compound & space group & system & functional & remark & eQV_zz/h for ⁴³Ca [MHz] & Voronoi spin population of the atom [electrons] \\
\hline
α-aluminum oxide & R$\bar{3}$c & substitutional Ge on the Al site adjacent to substitutional Ca on the Al site ($\mathrm{Ge_{Al}}$–$\mathrm{Ca_{Al}}$), charge -1, spin 1/2, about C3 symmetry, nucleus: Ca with 6 O at 2.07 to 2.29 Å, part of the defect, 2.88 Å from the atom with the most spin & DD-PBE0 on HSE06 geometries & this charge is never the stable one & -5.17 & -0.001 \\